- non-crystalline HfO$_{2}$ carrying 6.7 fluorine atoms per nm² of surface, reacted F2 (split into 2 × F (on Hf)), surface coverage 0.84 nm⁻²: r2SCAN on r2SCAN+rVV10 geometries (remark: one small patch, and a learned potential made the glass; the surface is metastable, as it has a lower form; other products may be lower) vacuum level with the adsorbate relative to that of the adsorbate-free surface 0.76 eV